1. freestanding HfO$_2$ membrane with (011) faces and 8 cation layers, derived from the antipolar orthorhombic Pbca polymorph, indices in the a, b, c = 10.0, 5.2, 5.0 Å setting, adsorbate-free: r²SCAN+rVV10 (remark: not checked against measurements) effective coordination number (ECoN) of cation layer 1, counted from the surface (average of the two surfaces) 4.7, effective coordination number (ECoN) of cation layer 2, counted from the surface (average of the two surfaces) 6.2, effective coordination number (ECoN) of cation layer 3, counted from the surface (average of the two surfaces) 6.8, effective coordination number (ECoN) of cation layer 4, counted from the surface (average of the two surfaces) 6.8
2. a free-standing (001) film of 6 cation layers cut from monoclinic (P21/c) Hf0.5Zr0.5O2, Hf and Zr in alternate planes, with 1 HCl taken up on each face per 27 Å² cell: r²SCAN+rVV10 (remark: not checked against measurements; sensitive to the arrangement of H) effective coordination number CN_eff for cation plane 1, starting from the termination with the higher vacuum level 5.5, effective coordination number CN_eff for cation plane 2, starting from the termination with the higher vacuum level 6.7, effective coordination number CN_eff for cation plane 3, starting from the termination with the higher vacuum level 6.7, effective coordination number CN_eff for cation plane 4, starting from the termination with the higher vacuum level 6.7, effective coordination number CN_eff for cation plane 5, starting from the termination with the higher vacuum level 6.7, effective coordination number CN_eff for cation plane 6, starting from the termination with the higher vacuum level 5.5
3. free-standing ZrO$_2$ slab (parent phase: tetragonal P42/nmc, orientation: (001), cation layers: 6), orientation referred to a 3.6 Å × 3.6 Å × 5.2 Å cell, in-plane strain ε$_{xx}$ = ε$_{yy}$ = -3%, uncovered faces: r²SCAN+rVV10 (remark: not checked against measurements) effective coordination number (ECoN) of cation layer 1, counted from the surface (average of the two surfaces) 4.6, effective coordination number (ECoN) of cation layer 2, counted from the surface (average of the two surfaces) 5.9, effective coordination number (ECoN) of cation layer 3, counted from the surface (average of the two surfaces) 6.3